{"formula": "bare Nb(110) following hydrogen adsorption, 13.0 × 10¹⁴ cm⁻² H added", "case": "0.92 nm² cell", "xc": "r2SCAN+rVV10", "mean Bader charge of added H bonded to 3 Nb [e]": -0.58, "average H–Nb distance for added H with 3 bonded Nb neighbours [angstrom]": 2.028}
{"formula": "initially bare Pd(111), after adsorbing 11.4 O per nm²", "case": "0.79 nm² cell", "xc": "r2SCAN+rVV10", "remark": "a rebuilt layer, which a real surface needn't reach; its electronic state is in doubt; r2SCAN+rVV10's magnetism here may be an artefact", "mean Bader charge of added O bonded to 3 Pd [e]": -0.73, "average O–Pd distance for added O with 3 bonded Pd neighbours [angstrom]": 1.970}
{"formula": "bare Ru(10-10) following nitrogen adsorption, 1.1 × 10¹⁴ cm⁻² N added", "case": "0.92 nm² cell", "xc": "r2SCAN+rVV10", "remark": "r2SCAN+rVV10's magnetism here may be an artefact", "mean Bader charge of added N bonded to 3 Ru [e]": -0.90, "average N–Ru distance for added N with 3 bonded Ru neighbours [angstrom]": 1.926}
{"formula": "(10-10) surface of GaN, capped with one NH2 per top-layer Ga and one H per top-layer N, after uptake of 1.0 HCl per nm²", "case": "0.99 nm² cell", "xc": "r2SCAN+rVV10", "mean Bader charge (added Cl held by hydrogen bonds alone) [e]": -0.78}
{"formula": "bare W(110) following iodine adsorption, 3.5 × 10¹⁴ cm⁻² I added", "case": "0.85 nm² cell", "xc": "r2SCAN+rVV10", "mean Bader charge of added I bonded to 3 W [e]": -0.43, "average I–W distance for added I with 3 bonded W neighbours [angstrom]": 2.864}
{"formula": "initially bare α-MoO3(010), after adsorbing 10.8 HF per nm²", "case": "1.29 nm² cell", "xc": "r2SCAN+rVV10", "remark": "a rebuilt layer, which a real surface needn't reach; the slab may be too thin", "mean Bader charge of added H bonded to 1 O [e]": 0.68}
{"formula": "initially bare Si(111), with adatoms and rest atoms (2×2), after adsorbing 1.3 Br per nm²", "case": "1.53 nm² cell", "xc": "r2SCAN+rVV10", "mean Bader charge of added Br bonded to 1 Si [e]": -0.70, "average Br–Si distance for added Br with 1 bonded Si neighbours [angstrom]": 2.256}
{"formula": "bare Co(0001) following hydrogen adsorption, 1.6 × 10¹⁴ cm⁻² H added", "case": "0.63 nm² cell", "xc": "r2SCAN+rVV10", "mean Bader charge (added H bonded to 3 Co, in an hcp hollow) [e]": -0.36, "mean H-Co bond length (added H bonded to 3 Co, in an hcp hollow) [Å]": 1.753}
{"formula": "initially bare Rh(111), after adsorbing 24.1 F per nm²", "case": "0.75 nm² cell", "xc": "r2SCAN+rVV10", "remark": "a rebuilt layer, which a real surface needn't reach; r2SCAN+rVV10's magnetism here may be an artefact", "mean Bader charge of added F bonded to 2 Rh [e]": -0.57, "average F–Rh distance for added F with 2 bonded Rh neighbours [angstrom]": 2.024}
{"formula": "SiO2(0001) (α-quartz, 9.7 F per nm²) after adsorbing 0.7 HF per nm²", "case": "1.44 nm² cell", "xc": "r2SCAN+rVV10", "remark": "a rebuilt layer, which a real surface needn't reach", "mean Bader charge of added H bonded to 1 O [e]": 0.64, "average H–O distance for added H with 1 bonded O neighbours [angstrom]": 0.961}
{"formula": "anatase TiO2(001) with 5.5 HCl per nm² adsorbed on the clean surface", "case": "1.28 nm² cell", "xc": "r2SCAN+rVV10", "remark": "a rebuilt layer, which a real surface needn't reach; the starting surface has a lower form", "mean Bader charge of added H bonded to 1 O [e]": 0.63, "average H–O distance for added H with 1 bonded O neighbours [angstrom]": 0.981}
{"formula": "HF/m-WO3(001) at a coverage of 0.9 HF per nm², starting from the clean surface", "case": "1.08 nm² cell", "xc": "r2SCAN+rVV10", "mean Bader charge of added H bonded to 1 F [e]": 0.74, "average H–F distance for added H with 1 bonded F neighbours [angstrom]": 0.987}
{"formula": "initially bare SrO-terminated tetragonal SrTiO3(001) surface with 2 Cl in place of each of 7.4 O per nm²", "case": "1.21 nm² cell", "xc": "r2SCAN+rVV10", "remark": "a rebuilt layer, which a real surface needn't reach", "mean Bader charge (added Cl bonded to 3 Sr and 1 Ti, with at least one of those over 0.6 Å above it) [e]": -0.77, "mean Cl-Ti bond length (added Cl bonded to 3 Sr and 1 Ti, with at least one of those over 0.6 Å above it) [Å]": 2.541, "mean Cl-Sr bond length (added Cl bonded to 3 Sr and 1 Ti, with at least one of those over 0.6 Å above it) [Å]": 3.028}
{"formula": "4H-SiC(000-1), with one H on each top C atom, after replacing 12.2 H per nm² by Br", "case": "0.98 nm² cell", "xc": "r2SCAN+rVV10", "remark": "a rebuilt layer, which a real surface needn't reach; on the hexagonally stacked one of this polytype's two terraces", "mean Bader charge of added Br bonded to 1 Si [e]": -0.71, "average Br–Si distance for added Br with 1 bonded Si neighbours [angstrom]": 2.171}
{"formula": "clean (111) surface of Cu2O following HCl adsorption to a coverage of 4.8 molecules/nm²", "case": "1.24 nm² cell", "xc": "r2SCAN+rVV10", "remark": "a rebuilt layer, which a real surface needn't reach", "mean Bader charge of added H bonded to 1 O [e]": 0.63, "average H–O distance for added H with 1 bonded O neighbours [angstrom]": 0.998}
{"formula": "ZrN(100) surface carrying 2.4 adsorbed bromine atoms per nm², with no adsorbates beforehand", "case": "0.84 nm² cell", "xc": "r2SCAN+rVV10", "mean Bader charge of added Br bonded to 1 Zr [e]": -0.70, "average Br–Zr distance for added Br with 1 bonded Zr neighbours [angstrom]": 2.618}